Simulation summary

Ag2BiSbF8 [I4/mmm, tetragonal] | GGA-PBEsol | cell volume per atom 15 Å³/atom